Calculated properties

compound, symmetry, functional, mean electron effective mass [electron masses]
monoclinic lithium lead platinum oxide (Li4PbPtO6), C2, r2SCAN, 0.81
rhombohedral K2NpB2O6, R-3m, r2SCAN, 18.00
tetragonal sodium gallium aluminum telluride (Na2GaAlTe4), I-4, r2SCAN+rVV10, 1.00
triclinic praseodymium ruthenium bromide (Pr6RuBr10), P-1, r2SCAN+rVV10, 8.60